PBE+D3(BJ) gives a neutral Se-on-W antisite (Se$_{W}$) (site 1 of 2) in MoW$_2$NbSe$_8$ [Pmm2, #25] (24-atom cell, from the pure elements) a defect formation energy of 4.4 eV.
DFT-PBE gives a (1 0 0) slab of Al$_2$InPAs$_2$ [Imm2, #44] (4.1 Å film) an EA of 3.6 eV.